DFT results

crystal	symmetry	case	functional	remark	result
Ga$_{2}$AlZn$_{3}$Au$_{6}$Sr$_{3}$	F222, #22	-	SOGGA	-	electronic density of states near the Fermi level (within about 0.4 eV) 0.457 states/eV per atom
Au8Zn2Al	C2/m	-1% biaxial strain in the (100) plane	r2SCAN	-	electronic density of states near the Fermi level (within about 0.4 eV) 0.256 states/eV per atom; E$_{strain}$ 1.391 meV atom⁻¹; direction-averaged in-plane stress σ$_{ip}$ (positive for tension) -1.199 GPa
InAl$_{3}$Au$_{2}$Ag	Amm2, #38	on the lattice of AgCu2Al3In	HSE06	-	electronic density of states near the Fermi level (within about 0.4 eV) 0.313 states/eV per atom
W$_{3}$TaSe$_{6}$Te$_{2}$	P$\bar{6}$m2, #187	-	HSE06+D3(BJ)	-	electronic density of states near the Fermi level (within about 0.4 eV) 0.214 states/eV per atom
Ti2Si2MoC5	P3m1	P3m1 order with 25% unlike pairs	HSE06	-	electronic density of states near the Fermi level (within about 0.4 eV) 0.240 states/eV per atom
HgZnSn2Sb4	Aem2	-	HSE06	-	electronic density of states near the Fermi level (within about 0.4 eV) 0.063 states/eV per atom
Mo3ReS6Te2	Imm2	+1.5% biaxial strain in the (010) plane	rev-vdW-DF2	-	electronic density of states near the Fermi level (within about 0.4 eV) 0.328 states/eV per atom; E$_{strain}$ 4.972 meV atom⁻¹; direction-averaged in-plane stress σ$_{ip}$ (positive for tension) 2.726 GPa
VMo$_{2}$Nb$_{3}$C$_{2}$N$_{4}$	Cm, #8	-	mTASK	-	electronic density of states near the Fermi level (within about 0.4 eV) 0.361 states/eV per atom
Al$_{5}$ZnLu$_{6}$	Cmmm, #65	-	PBEsol	-	electronic density of states near the Fermi level (within about 0.4 eV) 0.465 states/eV per atom
HfZrFe4	P-3m1	-	HSE06	-	electronic density of states near the Fermi level (within about 0.4 eV) 0.327 states/eV per atom; degree of spin polarisation around E$_{F}$ 32.10 %; maximum site-projected spin moment 2.981 μB
TaHf$_{3}$Se$_{8}$	R$\bar{3}$m, #166	-	r2SCAN	-	electronic density of states near the Fermi level (within about 0.4 eV) 0.288 states/eV per atom
V$_{9}$O$_{17}$	P$\bar{1}$, #2	+1.5% biaxial strain in the (001) plane	r2SCAN	doubtful: the cells may differ in a second way, such as a distortion that only some of them made, so their differences needn't come from the stated change	electronic density of states near the Fermi level (within about 0.4 eV) 0.403 states/eV per atom; maximum site-projected spin moment 1.265 μB; E$_{strain}$ 5.560 meV atom⁻¹
Ni$_{3}$PdTi$_{2}$HfSb$_{4}$	Pm, #6	-	HSE03	-	electronic density of states near the Fermi level (within about 0.4 eV) 0.309 states/eV per atom
SnAlRu$_{3}$Y	P6$_{3}$/mmc, #194	+2.4% biaxial strain in the (0001) plane	HSE06	-	electronic density of states near the Fermi level (within about 0.4 eV) 0.629 states/eV per atom
GeNiSi	Pnma, #62	on the lattice of GeRuSi	LDA	-	electronic density of states near the Fermi level (within about 0.4 eV) 0.419 states/eV per atom
Pd$_{2}$MoTi$_{3}$	P$\bar{3}$m1, #164	at 12 GPa	BEEF-vdW	-	electronic density of states near the Fermi level (within about 0.4 eV) 0.996 states/eV per atom